First-principles data

Crystal & Symmetry & Case & Method & Remark & Defect formation energy [eV] \\
\hline
Sr2Ag4SbAs3 & No. 115 & neutral vacant strontium site, 30-atom supercell, referenced to the pure elements & PBEsol & - & 3.71 \\
Au2Cu3InSn6 & No. 8 & neutral vacant copper site (next to 1 Au, 1 Cu and 6 Sn), 36-atom supercell, referenced to the pure elements & PBEsol & - & 0.31 \\
Sr3Cr2O8 & C2 & neutral Sr vacancy (10-fold site), 26-atom cell, from the pure elements & N12 & doubtful: it includes the strain energy of another functional's geometry & 4.39 \\
PtNi3 & I4/mmm & neutral Pt vacancy, 32-atom cell, Ni-rich & PBEsol & - & 1.92 \\
CoAu2CuSn4 & No. 156 & neutral copper on the gold site (next to 1 Au, 1 Cu and 6 Sn), 32-atom supercell, referenced to the pure elements & r2SCAN+SOC & doubtful: it includes the strain energy of another functional's geometry & 0.44 \\
ordered GaP0.25As0.75 & No. 156 & neutral vacant arsenic site (site 1 of 6), 48-atom supercell, referenced to the pure elements & PET-OMat-S (machine-learned potential) & - & 2.79 \\
MgCd4Se2Te3 & No. 8 & neutral vacant cadmium site (next to 4 Te), 30-atom supercell, referenced to the pure elements & PBEsol & - & 2.43 \\
YPd9In2 & No. 123 & neutral palladium on the indium site, 24-atom supercell, referenced to the pure elements & PET-OMat-S (machine-learned potential) & - & 1.84 \\